Calculated properties

Task: estimate the MS-PBEl result for Cs3RbBi4H4 (P1) (remark: doubtful: it includes the strain energy of another functional's geometry).
Answer: mixing energy relative to CsBiH and RbBiH in the C2/m structure -0.784 meV/atom